DFT results

r2SCAN+rVV10 gives the reaction Ti-O + HCl → Ti-Cl + H-O of one molecule with one Ti-O bond in amorphous SrTiO3 (at one 2.12 Å bond picked as typical, with the attacked Ti bonded to 5 O, and the leaving O to 2 Ti and 2 Sr at angles of 97°, 100° and 134° to the bond, before the molecule comes) (remark: a learned potential made the glass) a net Bader charge of the titanium atom under attack of 2.23 e and a net Bader charge on the departing O of -1.32 e.